transition-state theory on rev-vdW-DF2//r2SCAN+rVV10 gives the reaction MoCl5 → MoCl4* + Cl* at a full inhibitor layer of 3-hexyne (bound by hexyne → C6H9* + ½ H2; 3.4 per nm²) on clean W(110) (1.48 nm² supercell, gas pressure 10 Pa) (remark: not checked against measurements; each molecule is taken to wait as the bound ion; from a constrained structure, not a true saddle; the adsorbed precursor is ionized, so this holds only at about one per cell; the inhibitors move aside, over an unknown barrier; the product can fall back, so it assumes a further step that takes 1 s; the top may be a constrained point on the way into the layer; with estimated vibrations) a log10(net TOF / s⁻¹) at 250 °C, without competing reactions of -14.8, a log10(net TOF / s⁻¹) at 400 °C, without competing reactions of -14.6 and a log10(net TOF / s⁻¹) at 550 °C, without competing reactions of -14.5.
transition-state theory on r2SCAN+rVV10 predicts that the reaction O-[C4H12NSi]* + Hf(OtBu)4 → O-Hf(OtBu)3* + [C4H12NSi]OtBu (Hf(OtBu)4 = tetrakis(tert-butoxo)hafnium) at a full inhibitor layer of bis(dimethylamino)dimethylsilane (bound by SiMe2(NMe2)2 + H* → SiC4H12N* + C2H7N; 2.1 per nm²), less one molecule per cell, on amorphous SiO<sub>2</sub> film surface with an areal OH density of 4.1/nm² (1.45 nm² supercell, gas pressure 10 Pa) (remark: not checked against measurements; crowded by its periodic images; from a constrained structure, not a true saddle; one patch of a glass that a learned potential made; the reference layer relaxed to a lower form; the slab has a lower form; with estimated vibrations) has a log10(net TOF / s⁻¹) at 150 °C, without competing reactions of -16.7, a log10(net TOF / s⁻¹) at 250 °C, without competing reactions of -14.6 and a log10(net TOF / s⁻¹) at 350 °C, without competing reactions of -13.1.
transition-state theory on r2SCAN+rVV10 gives the reaction Ru(EtCp)(dmpd) → Ru(EtCp)* + dmpd* (Ru(EtCp)(dmpd) = (2,4-dimethylpentadienyl)(ethylcyclopentadienyl)ruthenium) at a full inhibitor layer of butanethiol (bound by BuSH → C4H9S* + ½ H2; 5.6 per nm²) on clean (100)-oriented TiN surface (1.78 nm² supercell, gas pressure 10 Pa) (remark: not checked against measurements; a surface atom is drawn up, over an unknown barrier; from a constrained structure, not a true saddle; its electronic state is in doubt; the final products' energy is unknown; the inhibitors move aside, over an unknown barrier; the reference layer relaxed to a lower form; the top may be a constrained point on the way into the layer; with estimated vibrations) a log10(net TOF / s⁻¹) at 150 °C, without competing reactions of -91.3, a log10(net TOF / s⁻¹) at 250 °C, without competing reactions of -74.1 and a log10(net TOF / s⁻¹) at 350 °C, without competing reactions of -62.3.
transition-state theory on rev-vdW-DF2//r2SCAN+rVV10 predicts that the reaction Mo(CO)6 → Mo(CO)5* + CO at a full inhibitor layer of butyl(dimethylamino)dimethylsilane (bound by SiMe2(nBu)(NMe2) + H* → SiC6H15* + C2H7N; 2.7 per nm²), less one molecule per cell, on amorphous Al<sub>2</sub>O<sub>3</sub> film surface with an areal OH density of 7.2/nm² (1.11 nm² supercell, gas pressure 10 Pa) (remark: not checked against measurements; one patch of a glass that a learned potential made; the reference layer relaxed to a lower form; the slab has a lower form; with estimated vibrations) has a log10(net TOF / s⁻¹) at 150 °C, without competing reactions of -18.7, a log10(net TOF / s⁻¹) at 250 °C, without competing reactions of -15.2 and a log10(net TOF / s⁻¹) at 350 °C, without competing reactions of -12.8.
transition-state theory on rev-vdW-DF2//r2SCAN+rVV10 predicts that the reaction Ru(EtCp)(dmpd) → C14H19Ru* + H* (by C-H scission; Ru(EtCp)(dmpd) = (2,4-dimethylpentadienyl)(ethylcyclopentadienyl)ruthenium) at a full inhibitor layer of pyridine (bound by pyridine → pyridine*; 2.5 per nm²) on clean Ru(0001) (1.57 nm² supercell, gas pressure 10 Pa) (remark: not checked against measurements; assumes that the H is carried off; with estimated vibrations) has a log10(net TOF / s⁻¹) at 150 °C, without competing reactions of -14.2, a log10(net TOF / s⁻¹) at 250 °C, without competing reactions of -11.7 and a log10(net TOF / s⁻¹) at 350 °C, without competing reactions of -10.0.
transition-state theory on optB88-vdW//r2SCAN+rVV10 predicts that the reaction N-[C2H6ClSi]* + HfCl4 → N-HfCl3* + [C2H6ClSi]Cl at a full inhibitor layer of dichlorodimethylsilane (bound by SiMe2Cl2 + H* → SiC2H6Cl* + HCl; 2.6 per nm²) on amorphous Si<sub>3</sub>N<sub>4</sub> with 4.3×10¹⁴ cm⁻² NH<sub>2</sub> and 4.3×10¹⁴ cm⁻² NH (1.16 nm² supercell, gas pressure 10 Pa) (remark: not checked against measurements; a higher saddle may lie on the way; its edge-sharing tetrahedra may be unusually reactive; one patch of a glass that a learned potential made; the slab has a lower form; with estimated vibrations) has a log10(net TOF / s⁻¹) at 150 °C, without competing reactions of -31.8, a log10(net TOF / s⁻¹) at 250 °C, without competing reactions of -26.2 and a log10(net TOF / s⁻¹) at 350 °C, without competing reactions of -22.4.
transition-state theory on optB88-vdW//r2SCAN+rVV10 gives the reaction [C2H5O]* + MoCl5 → Cl* + [C2H5O]MoCl4* at a full inhibitor layer of ethanol (bound by EtOH → C2H5O* + ½ H2; 4.7 per nm²) on bare Cu(111) (1.48 nm² cell, gas at 10 Pa) (remark: not checked against measurements; no saddle was found; the product can fall back, so it assumes a further step that takes 1 s; the products lie above the transition state; with estimated vibrations) a log10(net TOF / s⁻¹) at 250 °C, without competing reactions of 4.0, a log10(net TOF / s⁻¹) at 400 °C, without competing reactions of 3.6 and a log10(net TOF / s⁻¹) at 550 °C, without competing reactions of 2.7.
transition-state theory on HSE06-D3(BJ)//r2SCAN+rVV10 predicts that the reaction [C5H5N]H* + Hf(NMe2)4 → [C5H5N]Hf(NMe2)3* + HNMe2 (Hf(NMe2)4 = tetrakis(dimethylamido)hafnium) at a full inhibitor layer of pyridine (bound by pyridine + H* → C5H6N*; 1.4 per nm²), less one molecule per cell, on amorphous TiO<sub>2</sub> film surface with an areal OH density of 4.1/nm² (1.46 nm² supercell, gas pressure 10 Pa) (remark: not checked against measurements; a higher saddle may lie on the way; a product has no bond to the surface, and might desorb; from a constrained structure, not a true saddle; one patch of a glass that a learned potential made; with estimated vibrations) has a log10(net TOF / s⁻¹) at 150 °C, without competing reactions of -1.6, a log10(net TOF / s⁻¹) at 250 °C, without competing reactions of 1.2 and a log10(net TOF / s⁻¹) at 350 °C, without competing reactions of 2.6.